DFT results

According to HSE06 hybrid DFT, MgGeAsP in No. 24 (remark: doubtful: it includes the strain energy of another functional's geometry) has an E_mix (ref. MgGeP2 and MgGeAs2, both I-42d) of 4.855 meV atom⁻¹.